tetragonal PbTiO₃ [P4mm], lead-site potassium (K_Pb), best-case growth conditions for incorporation, μ_K = -2.38 eV and μ_Pb = -1.39 eV with the elemental standard states as zero by r2SCAN with HSE06 band edges + a hydrogenic model with r2SCAN's band mass (remark: not checked against measurements) → formation energy with Fermi level at valence band top (charge 0) 1.10 eV
hydroxylated MgO(111), with 13.1 bridging OH per nm², surface O atom (bonded to H and 3 Mg, and to Zn of the adsorbate; donating an H bond to O; 0.2 Å above the adsorbate-free surface's top heavy atom) beside intact adsorbed ZnEt2, coverage 1.09 per nm² by PBEsol ΔSCF on r2SCAN+rVV10 geometries (remark: its lab check passed, but had no case like this) → core-level O 1s binding energy (from the vacuum level of the adsorbate-free surface, calibrated to one measured line) 534.23 eV, core-level O 1s binding-energy shift (relative to the substrate's own line) 1.87 eV
w-AlN, carbon–boron defect pair (C_N–B_Al), charge +2, spin 1/2, about Cs symmetry, nucleus: B with 2 N at 1.50 to 1.51 Å and 1 C at 1.54 Å, part of the defect, 1.54 Å from the atom with the most spin by r2SCAN on HSE06 geometries (remark: in a test radical the isotropic part was over 25% off the all-electron value) → isotropic ¹¹B hyperfine coupling a -24.9 MHz, axial ¹¹B hyperfine coupling b (A∥ = a + 2b) 1.89 MHz
Si vacancy on Si/Ti-terminated C54 TiSi2(100), bulk termination without reconstruction, cell axes ordered so that a is shortest and c longest by RPBE (remark: not checked against measurements; its lowest form is Si vacancy plus Si on Ti's site plus Ti on Si's site; may depend on the cell's size; may not be converged with the cell's size; this ideal face wouldn't be stable in equilibrium) → effective formation energy (against the bulk, stoichiometric crystal at 300 °C) -0.63 eV
(2×1)-reconstructed Ge(100) surface with each dimer atom capped by a single F, etch step (*Ge)2(*GeF)GeF + Cl2(g) → (*Ge)2GeClF + *GeClF (Cl2 breaking the Ge-Ge dimer bond), computational cell spanning 1.28 nm² in the surface plane by RPBE//r2SCAN+rVV10 (remark: not checked against measurements) → adsorption energy before reaction (negative if bound) 0.14 eV, reaction energy (from the separated reactants to the product) -2.35 eV
reaction of MoI₄ with N₂H₄ to form Mo(NH₂NH)I₃ and HI in the gas phase by transition-state theory with Eckart tunneling on PBE0-D3(BJ)//ωB97X-D3(BJ) (remark: the same calculation in ωB97M-V missed its lab check on rates) → log10 of the rate constant in cm³ molecule⁻¹ s⁻¹ (100 °C, high-pressure limit) -11.6, log10 of the rate constant in cm³ molecule⁻¹ s⁻¹ (200 °C, high-pressure limit) -12.1, log10 of the rate constant in cm³ molecule⁻¹ s⁻¹ (300 °C, high-pressure limit) -12.3, log10 of the rate constant in cm³ molecule⁻¹ s⁻¹ (400 °C, high-pressure limit) -12.5
hydroxylated monoclinic ZrO₂(1̄11) surface (4.5 bridging OH/nm²), intact adsorbed SiH2I2, surface concentration Γ = 0.75 nm⁻² by r2SCAN on r2SCAN+rVV10 geometries (remark: at best metastable, as a reacted form is lower; a bond of the surface opens) → shift of the vacuum level by the adsorbate (relative to the adsorbate-free surface) 1.29 eV
polar orthorhombic (Pca21) HfO2 with Ba on 6.25% of the cation sites and Ta on 12.5% of the cation sites, stress-free, one quasi-random Hf26Ta4Ba2O64 cell, uniform polarization reversal with the polar and spacer layers swapping roles by LDA (remark: not checked against measurements) → energy of the reversed state relative to the start, with the dopants left in place -0.6 meV per formula unit, spontaneous polarization (half the charge switched along c) 52.3 μC/cm²
bare InAs(110), band of the antisymmetric C-H stretch of CH3 bonded to Si (6 modes per cell) at the reacting site after the step SiMe3(NMe2) → SiMe3* + NMe2*, cell covering 1.6 square nanometres by r2SCAN+rVV10 (remark: the product may have lower forms) → harmonic wavenumber (intensity-weighted mean) 3084 cm-1, anharmonic wavenumber (Morse estimate) 2955 cm-1, harmonic wavenumber with D in place of H 2281 cm-1
amorphous Al2O3 on amorphous InGaZn4O7, O atom (bonded to 2 Al at 1.81 to 1.92 Å and 2 Zn at 1.98 to 2.17 Å; 3.4 Å from the defect's centre; at the interface) at N on O's site with added H (charge 0; 1.7 Å into the amorphous InGaZn4O7 from the interface) in a stack by HSE06 (remark: one small model of the interface) → intrinsic-atomic-orbital (IAO) charge of O (ground state) -1.07 e
monoclinic HfO₂, lithium–magnesium defect pair (Liᵢ–Mg_Hf), charge 0, spin 1/2, about C1 symmetry, nucleus: Hf with 7 O at 2.08 to 2.25 Å, 2.25 Å from the atom with the most spin by DD-PBE0 on HSE06 geometries (remark: this charge is never the stable one) → net spin on the atom (in its Voronoi cell) -0.011 electrons
amorphous Ga-Zn oxide (Ga:Zn = 2:1), Ga atom (neighbours O at 1.83, 1.85 and 1.94 Å; nearest metal Zn at 2.84 Å; 1.85 Å from the defect) with the most spin in its sphere at an O vacancy (charge +1; the missing O was bonded to 2 Ga and 1 Zn; nearest metals Ga at 1.9 Å, Zn at 2.5 Å, Zn at 2.9 Å, Ga at 3.2 Å and Ga at 3.5 Å) by LAK on r2SCAN geometries (remark: a learned potential made the glass; this form is never the stable one in HSE06) → net s spin on the atom (in its PAW sphere) 0.142 electrons, net p spin on the atom (in its PAW sphere) 0.102 electrons, net d spin on the atom (in its PAW sphere) 0.003 electrons
H-covered (0001̄) surface of InN, reaction NH2(g) + H* → NH3(g) (abstraction by a radical) at a surface N atom, 75% H coverage of the top-layer atoms, lateral cell area 1.30 nm² by HSE06-D3(BJ)//r2SCAN+rVV10 (remark: r2SCAN+rVV10 missed its lab check on barriers; the barrier may be largely the molecule's release from another site) → activation barrier (from the adsorbed state) 0.61 eV, transition-state energy (relative to the separated reactants) 0.03 eV, reverse barrier (from the adsorbed products) 0.56 eV
reaction Al(CH3CH(CH2)CH3)(CH3)* → Al(CH3CH(CH2)CH3)* + CH3* on Al-terminated D023-ZrAl3(110) by r2SCAN+rVV10//rev-vdW-DF2 (remark: this method puts whole depositions too far uphill) → reaction energy (each species adsorbed separately) 0.01 eV
HfZrO4 [Pc], Rh on Hf's site, net spin 1 μB at charge -2 and 0 μB at charge -3, in a metastable form at charge -3 by HSE06 (remark: a lower electronic state was found; such energies were too low in their lab check) → vertical photoionization energy (electron release from charge -3) 2.33 eV
a-In–Ga–Zn–O with cation ratio In:Ga:Zn = 2:1:2, Ga atom (bonded to 4 O; 3.52 Å from the defect) at interstitial H (charge -1; as H on metal; nearest metals Ga at 1.7 Å, In at 1.8 Å, Zn at 3.0 Å, In at 3.0 Å and Zn at 3.1 Å) by r2SCAN (remark: not checked against measurements; a learned potential made the glass; usually not the lowest form at this charge; includes a lasting rearrangement of the glass; without the cell's charged background, about 0.2 eV higher per unit of positive charge; with the core hole its sign may differ) → initial-state Ga 1s binding-energy shift (relative to its element's mean in the defect-free film) 0.27 eV, initial-state Ga 1s binding-energy shift (relative to the same atom without the defect) -0.05 eV
[Cu(C₁₀H₁₃N₂O₈)(H₂O)]²⁻(aq), distorted tetrahedral, singlet, ligand bound by 1 amine N and 2 carboxyl O, protonated at amine N; ligand, in any protonation state: ethylenediaminetetraacetate by ωB97M-V/SMD//B3LYP-D4 with no outer waters → lowest Wiberg bond order from Cu to the ligand's carboxyl O 0.11, highest Wiberg bond order from Cu to the ligand's carboxyl O 0.14, Wiberg bond order from Cu to the ligand's amine N 0.07, Wiberg bond order from Cu to water 0.15
clean Rh(111), band of the antisymmetric Mo-O stretch of O bonded to Mo and Rh (one mode per cell) at the reacting site after the step MoO2Cl2 → MoO2Cl* + Cl*, cell covering 1.0 square nanometres by rev-vdW-DF2 (remark: such values missed their lab check in r2SCAN+rVV10; the product may have lower forms) → harmonic wavenumber 773 cm-1
amorphous In-Ga-Zn oxide (In:Ga:Zn = 1:4:1), O atom (neighbours Ga at 1.81 Å (which has 4 O), In at 2.08 Å (5 O), In at 2.15 Å (6 O); 2.93 Å from the defect) at an O vacancy holding one H (charge -1; as H on metal; the missing O was bonded to 1 In, 2 Ga and 1 Zn; nearest metals Zn at 2.1 Å, In at 2.2 Å, Ga at 2.2 Å, Ga at 2.8 Å and Zn at 3.1 Å) by HSE06 on r2SCAN geometries (remark: such values missed their lab check; a learned potential made the glass; it may ionize in a larger cell; metals trap two of the electrons, and in HSE06 such forms are almost never as stable as charge +1) → quadrupole coupling C_Q of ¹⁷O 3.35 MHz, field-gradient asymmetry η 0.68
β-Ga₂O₃, vacancy–lithium defect pair (V_O–Li_Ga), Ga site with 4 O neighbours at a mean 1.84 Å and O site with 3 Ga neighbours at a mean 1.91 Å, magnetic moment 1 μ_B at q = +1 and 0 μ_B at q = 0 by HISS (remark: the host also self-traps holes; such barriers missed their lab check, and real ones can be far lower) → Marcus capture barrier (hole capture at charge 0) 0.00 eV
alpha-CaF₂, calcium-site yttrium (Y_Ca), total spin moment of 1 μB in the 0 charge state and 0 μB in the -1 charge state, with a metastable structure in the -1 charge state by HSE06 (remark: one charge is never the lowest (negative U); one charge would lose its carrier to a band; from an extrapolated curve; such values missed their lab check) → relaxation energy (charge -1, from the geometry of charge 0) 1.13 eV, Huang Rhys factor (charge -1, from the geometry of charge 0) 26
PtAl2 [Fm-3m], Cr on Pt's site by optB86b-vdW on r2SCAN geometries (remark: not checked against measurements) → solution energy (against bulk Cr and bulk Pt) 4.17 eV
bare Co(0001), surface Co atom (bonded to 9 Co, and to P of the adsorbate; level with the adsorbate-free surface's top heavy atom; one of 3 alike) beside reacted PCl3 (split into P (on Co) and 3 × Cl (on Co)), coverage 1.19 per nm² by r2SCAN ΔSCF on r2SCAN+rVV10 geometries (remark: its lab check passed, but had no case like this; other products may be lower; about the mean of a spin-split line) → core-level Co 2p3/2 binding-energy shift (relative to the substrate's own line) -0.07 eV, initial-state part of the Co 2p3/2 shift (relative to the substrate's own line) -0.04 eV, final-state (screening) part of the Co 2p3/2 shift (relative to the substrate's own line) -0.03 eV
Ga vacancy with added 2 H near the interface of pseudomorphic Al0.25Ga0.75N on GaN(0001), 4.2 Å into the Al0.25Ga0.75N from interface 1, the Ga face, (0001), of GaN against Al0.25Ga0.75N by r2SCAN (remark: one site in one model; the defect moves or rebonds away from this site; a broken-symmetry spin state; not checked against measurements) → binding energy (positive if bound) relative to 2 free H atoms (Fermi level at the VBM of GaN) 9.24 eV
O vacancy near the interface of amorphous Al₂O₃ on monolayer WSe₂, Al₂O₃ (amorphous), 4.1 Å in from interface 1, site with aluminum coordination 4, μe at the valence band top of WSe₂ (monolayer), energy referred to O₂ molecules by HISS (remark: one site in one model; includes a wider rearrangement of the stack; not converged with the cell's size; an unsure charge correction; a lower structure may be missing; not checked against measurements) → formation energy (charge +2) 2.32 eV
anatase TiO2 [I41/amd], vacancy of O next to interstitial H, charge +1, C2v symmetry, atom: the defect's H, with 3 Ti and 2 O as neighbours by r2SCAN (remark: the H fills the vacancy) → on-site force constant (stiffest axis, with all other atoms held) 5.97 eV/Å², on-site force constant (middle axis, with all other atoms held) 3.82 eV/Å², on-site force constant (softest axis, with all other atoms held) 1.82 eV/Å², harmonic zero-point energy with H less that with D 53 meV
Ag at the Σ3(112)[11̄0] symmetric tilt GB in fcc Ir, on Ir sites, solute coverage 5.52 atoms/nm² by PBEsol + spin-orbit coupling + Landauer transport (remark: the same calculation in r2SCAN missed its lab check on pure metals' clean boundaries; may not be converged) → specific resistance added to the clean boundary's 0.211 fΩ m², specific resistance 0.812 fΩ m², mean electron reflection probability 60.7 %, Landauer conductance per area 0.7474 ×10¹⁵ S/m²
aqueous-phase reaction in which H₂SO₅ oxidizes the Ge-H bond of a Ge(SiH₃)₃-H cluster used to model SiGe, 3 additional explicit water molecules, 1 M preassociated etchant, single-step oxidation by r2SCAN-D4/SMD//B3LYP-D4 (remark: this method missed its lab check; the change with temperature is unreliable; B3LYP-D4 and ωB97M-V disagree, so the saddle may be misplaced; ωB97M-V's barriers for Ge and SiGe are far above those from measured etch rates) → log10 of the Eyring rate per bond in s⁻¹ (80 °C, 1 mol/L of preassociated etchant) 2.2, log10 of the Eyring rate per bond in s⁻¹ (130 °C, 1 mol/L of preassociated etchant) 2.5
amorphous In-Zn oxide (In:Zn = 2:1), O atom (of those within 4 Å) whose 1s level changes most at an O vacancy (charge +2) by HSE06 ΔSCF on r2SCAN geometries (remark: not checked against measurements; a learned potential made the glass; some sites aren't minima in HSE06; some sites include a lasting rearrangement of the glass) → scatter (1σ) of the core-level O 1s binding-energy shift (over 35 sites) 0.40 eV
bixbyite In2O3 [Ia-3], N on O's site next to a vacancy of O, net spin 1 μB at charge +2 and 0 μB at charge +1, in a metastable form at charge +1 by r2SCAN (remark: one charge is never the lowest (negative U); the host also self-traps holes; such energies were too low in their lab check) → vertical photoionization energy (hole release from charge +2) 1.41 eV
polar tetragonal (P4mm) PbZr₀.₅Ti₀.₅O₃(001) slab between the (001) faces of two short-circuited chromium electrodes, 17 cation planes thick, ending in PbO, ordered alloy, bcc Cr strained to fit the film, abrupt single-domain model by PBEsol on r2SCAN+rVV10 geometries (remark: the same calculation in HSE06 missed its lab check; sensitive to spin; a band edge is near the Fermi level in r2SCAN+rVV10, so carriers may spill into the film; electrons in the film probably pin an interface's barrier) → electron barrier (interface that the polarization points away from) 0.14 eV, electron barrier (interface that the polarization points toward) 0.23 eV, hole barrier (interface that the polarization points away from) 2.25 eV, hole barrier (interface that the polarization points toward) 2.16 eV
Ga solute at the Σ7(213̄0)[0001] STGB in hcp Ru, segregation site: most open Ru, boundary area per solute atom = 0.61 nm² by r2SCAN (remark: this method missed its lab check) → segregation energy from a substitutional site in bulk Ru (negative if bound) -0.80 eV